Computed values

trimethylchlorosilane adsorbed on clean TiC(100), non-dissociative adsorption, θ = 0.82 nm⁻²
functional: rev-vdW-DF2
remark: at best metastable, as a reacted form is lower in r2SCAN+rVV10
minimum Cl-Ti distance between adsorbate Cl and surface Ti: 2.85 Å